crystal	space group	system	method	remark	result
ordered Sn0.6Si0.3Ge0.1	R3m, rhombohedral	uniaxial strain ε = -1% along [11-20]	DFT (PBEsol)	-	volume 28.6 Å³ per atom
Cs2TeCl4IBr	I4mm	-	PBEsol+D3	-	mean electron effective mass 0.38 electron masses
In6PSb5	Pmm2	-	PET-OMat-S (machine-learned potential)	-	formation energy -0.12 eV per atom
ordered Ga0.25In0.75As	P2/m, monoclinic	-	hybrid DFT (HSE06)	-	formation energy -0.02 eV per atom
Nb2WRuC4	P3m1	-	DFT (PBEsol)	-	formation energy -0.04 eV per atom
Na2PtI6	R-3, rhombohedral	uniaxial strain ε = -1.5% along [11-20]	HSE06+D3(BJ)	-	volume 32.4 Å³ per atom
CsSiS3	P-1, triclinic	-	r2SCAN-L	-	hole mass (harmonic mean over directions) 1.658 m_e
MgGa2Se3Te	P1	+1.5% uniaxial strain along [010]	DFT (PBEsol)	-	energy relative to the unstrained cell 0.574 meV/atom; uniaxial stress, positive in tension 0.466 GPa
ordered ZrTa0.5Nb0.5O4F	P2, monoclinic	-	DFT (PBEsol)	-	static dielectric constant 26.6
tellurium disulfide (TeS2)	C2, monoclinic	under biaxial strain of +3.6% in the (100) plane	r2SCAN+D4	-	energy relative to the unstrained cell 10.66 meV/atom; mean in-plane stress, positive in tension 1.746 GPa
SrSnF6	Fm-3m, cubic	-	DFT (LDA)	-	volume 20.1 Å³ per atom
Sc3ZnIn3Si2	P-62m, hexagonal	-	DFT (PBEsol)	-	bulk modulus 86 GPa
caesium hexafluoroosmate(V) (CsOsF6)	R-3, rhombohedral	-	evGW0@r2SCAN	-	calculated band gap 6.60 eV
AlInSbBi	Pmm2	-	DFT (PBEsol)	-	volume 33.2 Å³ per atom
ordered HgGe0.5Si0.5As2	I-4, tetragonal	uniaxial strain ε = +1% along [001]	B1WC	-	energy relative to the unstrained cell 0.371 meV/atom; uniaxial stress, positive in tension 0.554 GPa
In2AlNP2	P3m1, trigonal	-	PET-MAD-S 1.6 (machine-learned potential)	-	elastic constant C44 31.44 GPa; Poisson's ratio (Hill average) 0.302; Vickers hardness (empirical estimate) 5.994 GPa; longitudinal speed of sound in a polycrystal 5.540 km/s; transverse speed of sound in a polycrystal 2.953 km/s; elastic Debye temperature 360.5 K
AuCuAl2Se4	I-4, tetragonal	-	SevenNet-0 (machine-learned potential)	-	lowest optical phonon at the zone centre (negative if imaginary) 18.68 cm⁻¹
SrMg2TeO6	R-3	-	DFT (PBEsol)	-	mean electron effective mass 0.42 electron masses
Ag2CdVTe4	I-42m, tetragonal	uniaxial strain ε = -0.5% along [001]	DFT (r2SCAN)	-	mean transverse strain 0.206 %
CoNi3Cu2	P3m1	-	LAK	-	net magnetic moment 0.65 μB per atom
ordered Zn2SnTe0.5Se2.5	C2/m, monoclinic	-	MACE-MPA-0 (machine-learned potential)	-	bulk modulus 36 GPa
CsRbHgGeSe4	I222, orthorhombic	-	r2SCAN+D3(BJ)-ATM	-	mean electron effective mass 0.49 electron masses
ordered LiZnAs0.5P0.5	Cm, monoclinic	uniaxial strain ε = -1.2% along [100]	SevenNet-l3i5 (machine-learned potential)	-	energy relative to the unstrained cell 0.639 meV/atom; uniaxial stress, positive in tension -1.051 GPa
CuZn2Ga	Pmm2	-	DFT (PBEsol)	-	lowest optical phonon at the zone centre (negative if imaginary) 73.82 cm⁻¹; electron-phonon coupling constant λ 0.383; electrons' mean free path at 300 K 13.96 nm
D03 triiron aluminide	-	under biaxial strain of +3.6% in the (111) plane	MEAM (force field)	-	lowest optical phonon at the zone centre (negative if imaginary) 202.2 cm⁻¹
Si7C	Pmm2, orthorhombic	uniaxial strain ε = -2.4% along [100]	vdW-DF2	-	energy relative to the unstrained cell 5.968 meV/atom; uniaxial stress, positive in tension -4.270 GPa
GeSi3O8	Pmmm	-	DD-r2SCANH	-	calculated band gap 7.98 eV
SrPbHgO2ICl	Cm, monoclinic	-	DFT (r2SCAN)	-	volume 24.9 Å³ per atom
Mg5Ag3	Cmmm, orthorhombic	-	hybrid DFT (HSE06)	-	volume 19.2 Å³ per atom
CeSnO4	P4/mmm	-	rVV10+U+SOC	-	calculated band gap 0.26 eV
MgTiRhAl	F-43m, cubic	constrained to the MgTiRhGa lattice	DFT (r2SCAN)	-	mean distance to the nearest neighbour 2.686 Å; mean distance from the Al site to its 8 nearest neighbours 2.686 Å
MgHgCdS3	Imm2	-	DFT (PBEsol)	without LO-TO splitting	highest zone-center phonon frequency 345 cm⁻¹